At the r2SCAN+rVV10 level, a lone Pt adatom on Pt(111) strained biaxially by +3% (remark: this method missed its lab check on metal adatoms; the slab's magnetism may be an artefact) shows an adsorption energy from the free atom (negative if bound) of -5.182 eV.